Within CCSD(T)//ωB97X-D3(BJ), the gas-phase bond fission of CoO(OH) yielding Co(OH) + O (remark: not checked against measurements; some of this molecule's thresholds have a large triples correction) is found to have a bond dissociation energy at 0 K of 4.69 eV.
the gas-phase dissociation HfCp2F2 → HfCp2F + F was studied in ωB97M-V//ωB97X-D3(BJ) (remark: not checked against measurements), where its bond dissociation energy at 0 K equals 6.28 eV.
Within ωB97M-V//ωB97X-D3(BJ), the gas-phase dissociation TeH(NEtMe) → Te(NEtMe) + H (remark: not checked against measurements) is found to have a bond dissociation energy at 0 K of 2.51 eV.
Within PBE0-D3(BJ)//ωB97X-D3(BJ), the gas-phase dissociation SiPhCl2 → SiCl2 + Ph (remark: not checked against measurements) is found to have a bond dissociation energy at 0 K of 2.58 eV.
the gas-phase dissociation ZrCpH3 → ZrCpH2 + H was studied in ωB97M-V//ωB97X-D3(BJ) (remark: not checked against measurements), where its bond dissociation energy at 0 K equals 3.09 eV.
Within r2SCAN-D4//ωB97X-D3(BJ), the gas-phase dissociation Mo(NtBu)(NMe2) → Mo(NMe2) + NtBu (remark: not checked against measurements) is found to have a bond dissociation energy at 0 K of 4.61 eV.
Within r2SCAN-D4//ωB97X-D3(BJ), the WCl$_{5}$ + NCO dissociation channel of the isolated WCl$_{5}$(NCO) molecule (remark: not checked against measurements) is found to have a bond dissociation energy at 0 K of 2.90 eV.
Within ωB97M-V//ωB97X-D3(BJ), the gas-phase dissociation TeMe(SH) → TeMe + SH (remark: not checked against measurements) is found to have a bond dissociation energy at 0 K of 2.17 eV.
Within B2GP-PLYP-D3(BJ)//ωB97X-D3(BJ), the gas-phase dissociation n-C6H14 → CH3CH2CH2CH2CH2 + CH3 (parent molecule: hexane) (remark: not checked against measurements) is found to have a bond dissociation energy at 0 K of 3.69 eV.
Within r2SCAN-D4//ωB97X-D3(BJ), the GaCl + H$_{2}$O dissociation channel of the isolated GaCl(OH$_{2}$) molecule (remark: not checked against measurements) is found to have a bond dissociation energy at 0 K of 0.32 eV.
the Ru(CO) + C$_{2}$H$_{4}$ dissociation channel of the isolated Ru(C$_{2}$H$_{4}$)(CO) molecule was studied in PBE0-D3(BJ)//ωB97X-D3(BJ) (remark: not checked against measurements; a ground state's spin is unsure), where its bond dissociation energy at 0 K equals 1.49 eV.
the gas-phase dissociation Al(OiPr)2 → Al(OiPr) + OiPr was studied in B2GP-PLYP-D3(BJ)//ωB97X-D3(BJ) (remark: not checked against measurements), where its bond dissociation energy at 0 K equals 2.86 eV.
the gas-phase dissociation Mg(iPr-amd)2 → Mg(iPr-amd) + iPr-amd (iPr-amd: N,N'-diisopropylacetamidinato) was studied in B2GP-PLYP-D3(BJ)//ωB97X-D3(BJ) (remark: not checked against measurements), where its bond dissociation energy at 0 K equals 4.74 eV.
the gas-phase dissociation GeHMeCl2 → GeHCl2 + CH3 was studied in r2SCAN-D4//ωB97X-D3(BJ) (remark: not checked against measurements), where its bond dissociation energy at 0 K equals 3.09 eV.
the gas-phase dissociation InMe(O2CH) → InMe + O2CH was studied in ωB97M-V//ωB97X-D3(BJ) (remark: not checked against measurements), where its bond dissociation energy at 0 K equals 3.04 eV.
Within ωB97M-V//ωB97X-D3(BJ), the gas-phase dissociation Htriaz → (CH3)2CHNHNNC(CH3)2 + H (parent molecule: 1,3-diisopropyltriazene) (remark: not checked against measurements) is found to have a bond dissociation energy at 0 K of 3.24 eV.
Within PBE0-D3(BJ)//ωB97X-D3(BJ), the gas-phase bond fission of WH$_{2}$F$_{2}$ yielding WHF$_{2}$ + H (remark: not checked against measurements; a ground state's spin is unsure) is found to have a bond dissociation energy at 0 K of 2.87 eV.
Within r2SCAN-D4//ωB97X-D3(BJ), the gas-phase bond fission of CClI$_{2}$ yielding CI$_{2}$ + Cl (remark: not checked against measurements) is found to have a bond dissociation energy at 0 K of 3.20 eV.
the Mg(CF$_{3}$) + CF$_{3}$ dissociation channel of the isolated Mg(CF$_{3}$)$_{2}$ molecule was studied in PBE0-D3(BJ)//ωB97X-D3(BJ) (remark: not checked against measurements), where its bond dissociation energy at 0 K equals 2.52 eV.
the gas-phase dissociation MoF2Cl4 → MoFCl4 + F was studied in PBE0-D3(BJ)//ωB97X-D3(BJ) (remark: not checked against measurements), where its bond dissociation energy at 0 K equals 2.81 eV.
the gas-phase dissociation V(NMe2)2 → V(NMe2) + NMe2 was studied in r2SCAN-D4//ωB97X-D3(BJ) (remark: not checked against measurements), where its bond dissociation energy at 0 K equals 3.12 eV.
the gas-phase bond fission of CFCl$_{2}$Br yielding CFCl$_{2}$ + Br was studied in PBE0-D3(BJ)//ωB97X-D3(BJ) (remark: not checked against measurements), where its bond dissociation energy at 0 K equals 2.42 eV.
Within CCSD(T)//ωB97X-D3(BJ), the gas-phase bond fission of IF$_{7}$ yielding IF$_{6}$ + F (remark: not checked against measurements) is found to have a bond dissociation energy at 0 K of 1.94 eV.
Within ωB97M-V//ωB97X-D3(BJ), the gas-phase dissociation Te(OH)(OiPr) → Te(OiPr) + OH (remark: not checked against measurements) is found to have a bond dissociation energy at 0 K of 2.82 eV.